Computed values

According to SevenNet-0 (machine-learned potential), BaIrPtS4O2 (No. 5) (remark: doubtful: the cell and its end members may not have kept one structure) has a mixing energy relative to BaIrPtO6 and BaIrPtS6 in the P312 structure of 79.75 meV per atom.